We ran rev-vdW-DF2 on r2SCAN+rVV10 geometries on one Mo atom on free-standing monolayer 1H-WS2 with a vacancy of one W and three of its S neighbours (cut from the upper face) (remark: the same calculation in r2SCAN+rVV10 missed its lab check) and found that its maximum binding energy over all sites, relative to the free atom (positive = bound) is 8.17 eV and its energy relative to an adatom on the pristine sheet at its deepest site is -7.19 eV.

When an In atom (neighbours O at 2.05, 2.09, 2.23, 2.23, 2.27 and 2.47 Å; nearest metal Ga at 3.23 Å) in amorphous multicomponent oxide with In, Ga and Zn cations in a mole ratio of 3:1:1 (pristine, quenched model 4) is calculated with r2SCAN ΔSCF (remark: not checked against measurements; a learned potential made the glass), the indium 3d core-level binding energy minus its mean value in the film without defects is -0.07 eV.

We ran DFT-r2SCAN on dissolved Au in TiN in Fm-3m (rich limits set by the pure elements or spontaneous vacancies, ignoring other compounds) (remark: this method missed its lab check) and found that its equilibrium activation energy Q for diffusion via N vacancies in the Ti-rich limit, measured from its lowest-energy site is 3.47 eV and its equilibrium activation energy for diffusion by the N vacancy mechanism, relative to its most stable site (N-rich limit) is 7.99 eV.

We ran r2SCAN+rVV10 on (Ca, Ti) co-doped layered hexagonal GaN with 4.17% Ca and 4.17% Ti on the cation sites, layers held flat (unstressed, disorder represented by a single Ga44Ca2Ti2N48 quasirandom cell) and found that its average Bader charge of Ga is 1.70 e, its average Bader charge of Ca is 1.42 e, its average Bader charge of Ti is 2.07 e and its average Bader charge of N is -1.70 e.

We ran DFT-HSE06 on a-InGaZnO4 with interstitial O (at a site where it rests at charge 0 as a peroxide ion, with O bonded to Ga at 1.98 Å, Zn at 2.23 Å, In at 2.25 Å, and O bonded to Ga at 1.97 Å, Zn at 2.43 Å) (remark: a learned potential made the glass; not checked against measurements, and a related check on crystals missed; a single hole may be bound too weakly; one site in one model) and found that its correlation energy U is -0.24 eV.

When the gas-phase electron-impact dissociative ionization ZrF2(NH2) + e⁻ → F⁺ + ZrF(NH2) + 2e⁻ is calculated with r2SCAN-D4//ωB97X-D3(BJ) (remark: not checked against measurements; a ground state's spin is unsure), the thermodynamic threshold (T = 0 K) is 24.53 eV.

When loss of one Cl atom from adsorbed SiCl2 to the surface, forming SiCl* and Cl*, on Si-terminated WSi2(112) in the tetragonal phase is calculated with RPBE//rev-vdW-DF2 (remark: not checked against measurements), the reaction energy relative to isolated adsorbed species, without coadsorbate interactions is -0.37 eV.

When the reaction H2(g) + CH3* → H* + CH4(g) (exchange with a surface group; the molecule's H atom bonds to the surface group's C atom, and the rest of the molecule stays on the surface) at a surface Ga atom at the trench's edge on otherwise clean GaAs(001)-β2(2×4) surface (neighbouring As site occupied by H, cell area 2.55 nm²) is calculated with r2SCAN+rVV10 (remark: not checked against measurements), the energy barrier measured from the adsorbed state is 2.24 eV, the transition-state energy relative to the separated reactants is 2.15 eV, the activation energy of the reverse reaction starting from the adsorbed products is 2.64 eV and the overall kinetic barrier for reaction and desorption (largest cumulative climb between any state and a later one) is 2.24 eV.

When the reaction Hf(NMe2)4 → Hf(NMe2)3* + NMe2* (Hf(NMe2)4 = tetrakis(dimethylamido)hafnium) on monoclinic ZrO2(-111), hydroxylated (4.5 bridging OH per nm²) (supercell area of 1.33 nm²) is calculated with optB88-vdW//r2SCAN+rVV10 (remark: r2SCAN+rVV10 missed its lab check on barriers; includes a rearrangement of the surface), the reaction barrier from the adsorbed state is 1.18 eV.

When MoN(CO)* → Mo(CO)* + N* on the Mo/N-terminated β-Mo2N(001) surface is calculated with RPBE//rev-vdW-DF2 (remark: the saddle has no imaginary mode on a rigid slab), the activation energy from the adsorbed reactant is 0.98 eV.

We ran rev-vdW-DF2//r2SCAN+rVV10 on the reaction [C5H7O2]* + Mo(C6H6)2 → [C5H7O2]Mo(C6H6)* + C6H6 at a full inhibitor layer of acetylacetone (enol) (bound by Hacac → C5H7O2* + ½ H2; 3.3 per nm²), less one molecule per cell, on pristine Mo(110) (supercell area of 1.54 nm²) (remark: not checked against measurements; a structure isn't fully relaxed; from a constrained structure, not a true saddle; the constraint may raise the top) and found that its transition-state energy relative to the separated reactants is 2.02 eV.

When a freestanding (-101)-oriented monoclinic Hf0.5Zr0.5O2 (P21/c) thin film with a thickness of 8 cation layers (Hf and Zr on alternating planes, each surface covered with 3 NH3 per 35 Å² cell) is calculated with r2SCAN+rVV10 (remark: not checked against measurements), the mean Bader charge of the cations in cation layer 1, counted inward from the surface and averaged over the two faces is 2.63 e, the mean Bader charge of the cations in cation layer 2, counted inward from the surface and averaged over the two faces is 2.67 e, the mean Bader charge of the cations in cation layer 3, counted inward from the surface and averaged over the two faces is 2.66 e and the mean Bader charge of the cations in cation layer 4, counted inward from the surface and averaged over the two faces is 2.66 e.

When the gas-phase ligand exchange NbF5 + AlI3 → NbF4I + AlFI2 is calculated with PBE0-D3(BJ)//ωB97X-D3(BJ) (remark: not checked against measurements), the ΔH of reaction at 298 K is 12.8 kJ mol⁻¹.

When gaseous Co(EtCp)2⁺ (cation of: bis(ethylcyclopentadienyl)cobalt) is calculated with ωB97M-V//ωB97X-D3(BJ), the ground-state 2S + 1 value is 1.

When the band of the skeletal bend at B bonded to two Cl and Si (mixed with the skeletal bend at Si bonded to B and three Si; motion of the slab's own bonds; one mode per cell) at the reacting site after the step BCl3(g) → BCl2* + Cl* (at the two atoms of one dimer (bare Si and bare Si)) on otherwise H-covered Si(001)-2×1 (2.4 nm² cell) is calculated with DFT-PBEsol (remark: not checked against measurements; the product may have lower forms), the integrated IR absorption intensity per cell, polarised along the surface normal is 0.4 km/mol.

We ran r2SCAN+rVV10 on the reaction MoO2Cl2 → MoO2Cl* + Cl* at a full inhibitor layer of ethanol (bound by EtOH → C2H5O* + H*; 5.1 per nm²), less one molecule per cell, on clean C54-TiSi2(001) surface (supercell area of 1.57 nm²) (remark: an unconfirmed saddle; other bonds change too; the inhibitors move aside, over an unknown barrier; the slab has a lower form) and found that its reacting Mo-Cl distance at the transition state is 2.88 Å, its reacting Mo-Si distance at the transition state is 2.49 Å and its reacting Cl-Si distance at the transition state is 2.51 Å.

We ran r2SCAN+rVV10 on Bi vacancy in freestanding monolayer BiOCl (remark: the same atoms are lower as another defect; not checked against measurements) and found that its ΔHf (neutral, Δμ_Bi = 0, bulk Bi reference) is 7.21 eV.

When a periodic stack of TiO2 and SiO2 (110) layers sharing one rutile lattice (1 and 1 cation planes in turn, stress-free, space group Pmm2, the ideal rutile cell's axes a ≤ b, single domain at 0 K and fixed strain) is calculated with DFT-PBEsol (remark: the same calculation in r2SCAN+rVV10 missed its lab check; the cell is polar, so this may be a frozen ferroelectric's response; undoped rutile TiO2 comes out much too soft), the minimum eigenvalue of the total (electronic + ionic) dielectric tensor is 26.2, the principal static dielectric constant ε2 (ε1 ≤ ε2 ≤ ε3) is 40.0 and the maximum principal static relative permittivity is 40.9.

When a shorted capacitor of wurtzite Al0.67Sc0.33N (0001) between RuO2-ended SrRuO3(001) electrodes (8 cation planes thick, ordered alloy with zigzag chains of the rarer cation, cubic perovskite SrRuO3 strained to fit the film, single domain) is calculated with r2SCAN+rVV10 (remark: not checked against measurements; the electrode is strained by up to 6.2%; an electrode reconstructed; an interface reacted; a band edge is near the Fermi level in r2SCAN+rVV10, so carriers may spill into the film), the out-of-plane electric field Ez inside the film (negative if antiparallel to P) is -7.7 MV/cm.

We ran harmonic transition-state theory on rev-vdW-DF2 on the reaction Al(N(CH3)2)3* → Al(N(CH3)2)2* + N(CH3)2* on Al-terminated Al3Ta(110) (remark: this method missed its lab check on barriers) and found that its log10(k1/s⁻¹), forward step, T = 200 °C is 4.8, its log10(k1/s⁻¹), forward step, T = 300 °C is 6.2, its log10(k1/s⁻¹), forward step, T = 400 °C is 7.1, its log10 kb (s⁻¹ per site, unit coverages) at 300 °C is 4.9 and its log10 of the probability of reaction per surface impingement from the gas at 300 °C is 0.0.

When the reaction HfH* + F* + H2(g) → HfH2* + HF(g) at a top Hf atom (originally bonded to 5 F and 1 O) on amorphous HfO2 surface with an F coverage of 6.7 nm⁻² (cell area 1.19 nm²) is calculated with RPBE//r2SCAN+rVV10 (remark: not checked against measurements; one patch of a glass that a learned potential made; the surface is metastable, as it has a lower form), the reaction energy of the ligand's uptake is 1.75 eV.

When CH3 adsorbed on Ir(111) is calculated with rev-vdW-DF2, the adsorption-induced change in zero-point energy is 0.15 eV, the net adsorbate charge (Bader partitioning of the electron density) is -0.10 e, the ΔΦ_ads at an area of 1.03 nm² per adsorbate is -0.20 eV and the top harmonic vibrational frequency of the adsorbed species is 3028 cm^-1.

When the gas-phase dissociative electron attachment e⁻ + IrMe(CO)3 → Ir(CO)3⁻ + CH3 is calculated with r2SCAN-D4//ωB97X-D3(BJ) (remark: not checked against measurements), the thermodynamic threshold (T = 0 K) is -0.15 eV.

We ran transition-state theory on optB88-vdW//r2SCAN+rVV10 on the reaction Hf(NMe2)4 → Hf(NMe2)3* + NMe2* (Hf(NMe2)4 = tetrakis(dimethylamido)hafnium) at a full inhibitor layer of benzenethiol (bound by PhSH → C6H5* + S* + ½ H2; 2.0 per nm²) on pristine W(110) (cell footprint 1.48 nm², gas pressure set to 10 Pa) (remark: not checked against measurements; the inhibitors move aside, over an unknown barrier; with estimated vibrations) and found that its log10 of the forward rate constant from the adsorbed state (s⁻¹) at 250 °C is -5.3.

When ring fragment cyclo[CH(SiH2)CHCHCHCH] adsorbed on the Si-terminated NbSi2(10-12) facet is calculated with rev-vdW-DF2, the intra-adsorbate Si–C bond length is 1.94 Å and the maximum C-C bond length within the adsorbate is 1.55 Å.

When Al vacancy in Al3Zr in I4/mmm (the 4d Al site, D023 structure) is calculated with r2SCAN + dilute-defect thermodynamics (remark: not checked against measurements), the effective defect formation energy in the stoichiometric compound at low temperature is 2.14 eV.

We ran B3LYP-D4/C-PCM on acid hydrolysis of the Si–N bond in the silicon nitride cluster model Si(NH2)F2-NHSiH3 by H3O⁺ in aqueous solution (3 additional explicit H₂O, etchant at 1 mol L⁻¹, associative reaction path) (remark: this method missed its lab check; probably overstates the barrier, as another protonated group would leave first; ωB97M-V's Si-N barriers are far below those from measured etch rates) and found that its free-energy increase ΔG at 25 °C between the two states identified by ωB97M-V as setting the barrier is 39.4 kJ mol⁻¹.

When the gas-phase reaction Hf(iBu)(OMe)3 → Hf(OMe)3 + iBu is calculated with r2SCAN-D4//PBE0-D3(BJ) (remark: not checked against measurements), the BDE_298 is 279.4 kJ mol⁻¹.

We ran binary-encounter-Bethe (BEB) theory on Hartree-Fock orbitals with an ωB97M-V threshold on gaseous Ru(chd) (name: (1,3-cyclohexadiene)ruthenium) (remark: not checked against measurements; Hartree-Fock's electronic state may differ from DFT's) and found that its electron-impact total ionization cross section (TICS) at 50 eV is 21.6 Å², its electron-impact total ionization cross section (TICS) at 70 eV is 22.4 Å², its electron-impact total ionization cross section (TICS) at 100 eV is 21.6 Å², its electron-impact total ionization cross section (TICS) at 200 eV is 17.1 Å², its electron-impact total ionization cross section (TICS) at 500 eV is 9.98 Å² and its electron-impact total ionization cross section (TICS) at 1000 eV is 6.04 Å².

When the gas-phase reaction Cu(hfac)(PF3) → Cu(hfac) + PF3 (hfac: hexafluoroacetylacetonato) is calculated with a collision-limit estimate on CCSD(T)//PBE0-D3(BJ) (remark: not checked against measurements), the log10 k∞ (s⁻¹), upper bound, 200 °C is 2.7, the log10 k∞ (s⁻¹), upper bound, 300 °C is 5.4 and the log10 k∞ (s⁻¹), upper bound, 400 °C is 7.3.

We ran vdW-DF2 on AlMe3 adsorbed on bare NiSi(010), in the setting Pnma, whose b is the shortest axis (molecular adsorption, coverage 0.89 nm⁻²) (remark: not checked against measurements; the slab relaxes otherwise than in r2SCAN+rVV10; the thin slab distorts; counts from the monomer, though the vapour can be largely dimers; the surface is metastable, as it has a lower form; at best metastable, as a reacted form is lower in r2SCAN+rVV10) and found that its Ead (negative values indicate attraction to the surface) is -0.33 eV.

We ran HSE06-D3(BJ)//r2SCAN+rVV10 on the reaction MoOF4 → MoOF3* + F* at a full inhibitor layer of (dimethylamino)trimethylsilane (bound by SiMe3(NMe2) + H* → SiC3H9* + C2H7N; 2.7 per nm²), less one molecule per cell, on amorphous Al2O3 with 7.2 OH per nm² (1.11 nm² cell) (remark: not checked against measurements; one patch of a glass that a learned potential made; the slab has a lower form) and found that its energy of the adsorbed products relative to the separated reactants is -1.05 eV.